Simulation summary

compound	case	functional	remark	enthalpy at 298 K with respect to the infinitely separated reactants [kJ mol⁻¹]
the product complex of the gas-phase protolysis Nb((CH3)3CN)(N(CH3)2)3 + CH3CH(CH3)OH → Nb(CH3CH(CH3)O)((CH3)3CN)(N(CH3)2)2 + HN(CH3)2	singlet	PW6B95-D3(BJ)//ωB97X-D3(BJ)	not checked against measurements	-107.9
an intermediate of the gas-phase ligand exchange TiHCl3 + BH3 → TiH2Cl2 + BH2Cl	singlet, with both the old and the new bonds	ωB97M-V//ωB97X-D3(BJ)	not checked against measurements	-84.0
the product complex of the gas-phase ligand exchange Sb(N(CH3)2)3 + AlCl3 → Sb(N(CH3)2)2Cl + Al(N(CH3)2)Cl2	singlet	r2SCAN-D4//ωB97X-D3(BJ)	not checked against measurements	-202.0
entrance-channel complex for gas-phase formation of Ta(SiCl3)(CH3)3Cl from Ta(CH3)3Cl2 and SiCl2 by insertion	singlet spin state	ωB97M-V//ωB97X-D3(BJ)	not checked against measurements	-15.3
the product complex of the gas-phase reaction Si(CH3)2(N(CH3)2)2 + Si(OH)3(Si(OH)3) → Si(CH3)2(N(CH3)2)(Si(OH)3) + Si(OH)3(N(CH3)2)	singlet; second reactant: a molecular model of an oxygen vacancy, which is an Si-Si bond; surface modeled: silica	r2SCAN-D4//ωB97X-D3(BJ)	not checked against measurements	-95.5
reactant complex of the gas-phase abstraction Ir(Me-amd)(CO)2 + OH → Ir(CH3NC(CH2)NCH3)(CO)2 + H2O	doublet; Me-amd: N,N'-dimethylacetamidinate	r2SCAN-D4//ωB97X-D3(BJ)	not checked against measurements	-136.3
the product complex of the gas-phase protolysis Sn(N(CH3)2)4 + HCOOH → Sn(N(CH3)2)3(HCOO) + HN(CH3)2	singlet	PW6B95-D3(BJ)//ωB97X-D3(BJ)	not checked against measurements	-112.8
product complex of the gas-phase ligand exchange PtF6 + SiH3N(CH3)2 → Pt(N(CH3)2)F5 + SiH3F	triplet electronic state	PW6B95-D3(BJ)//ωB97X-D3(BJ)	not checked against measurements; strong spin-orbit coupling is left out	-400.9
reactant complex of the gas-phase protolysis Ir(MeCp)(chd) + HBr → Ir(chd)Br + MeCpH	singlet; MeCpH: 1-methylcyclopentadiene, chd: 1,3-cyclohexadiene	r2SCAN-D4//ωB97X-D3(BJ)	not checked against measurements	-29.9
product complex of the gas-phase protolysis Sc(Me-amd)Cp2 + CH3OH → Sc(CH3O)Cp2 + HMe-amd	singlet; HMe-amd: N,N'-dimethylacetamidine, Me-amd: N,N'-dimethylacetamidinate	PBE0-D3(BJ)//ωB97X-D3(BJ)	not checked against measurements	-82.6
the reactant complex of the gas-phase abstraction Ru(acac)2(CO)2 + CH3 → Ru(CH3C(O)CHC(CH2)O)(acac)(CO)2 + CH4	doublet; acac: acetylacetonate	r2SCAN-D4//ωB97X-D3(BJ)	not checked against measurements	-6.4
the reactant complex of the gas-phase protolysis HfI4 + H2O2 → Hf(OOH)I3 + HI	singlet	r2SCAN-D4//ωB97X-D3(BJ)	not checked against measurements	-56.3